a rearranged form of bare C54-TiSi2(001), after adsorbing 23.0 F per nm² (1.57 nm² cell) was studied in r²SCAN+rVV10 (remark: a rebuilt layer, which a real surface needn't reach; from a provisional projection; r2SCAN+rVV10's magnetism here may be an artefact), where its mean F-Si ICOHP (added F bonded to 1 Si) equals -9.05 eV and its mean F-Si bond order ICOBI (added F bonded to 1 Si) equals 0.69.